Computed values

compound & symmetry & system & functional & result \\
\hline
BaPdRhGe2 & I-4m2 & Ag substituting for Pd, 1 in 5 & r2SCAN & mean density of states in a window of roughly ±0.4 eV centred on EF 0.594 states/eV per atom \\
HfNi9Si2 & P4/mmm & neutral Hf vacancy, 48-atom cell & optB88-vdW & mean density of states in a window of roughly ±0.4 eV centred on EF 0.790 states/eV per atom \\
MgLa2Pd3As4 & P-4m2 & neutral Pd vacancy (4-fold site), 40-atom cell & optB88-vdW & mean density of states in a window of roughly ±0.4 eV centred on EF 0.346 states/eV per atom \\
ZrTiN & Pmn21 & - & PBEsol & mean density of states in a window of roughly ±0.4 eV centred on EF 0.550 states/eV per atom \\
Mg-Rh-In compound MgRh₃In₂ & P4/mmm & - & LDA & mean density of states in a window of roughly ±0.4 eV centred on EF 0.301 states/eV per atom \\
Pt-Ag compound Pt₆Ag₅ & C2/m & - & HSE12 & mean density of states in a window of roughly ±0.4 eV centred on EF 0.402 states/eV per atom \\
Ca-Hf-Pd compound Ca₃HfPd₄ & P4/mmm & neutral C interstitial defect, 32-atom cell & LDA & mean density of states in a window of roughly ±0.4 eV centred on EF 0.483 states/eV per atom \\
Rh-Ni compound Rh₃Ni & Pm-3m & Pt substitutional on Ni, 1 in 8 & HSE12s & mean density of states in a window of roughly ±0.4 eV centred on EF 0.431 states/eV per atom; spin polarization around the Fermi energy -51.01 %; maximum site-projected spin moment 1.535 Bohr magnetons \\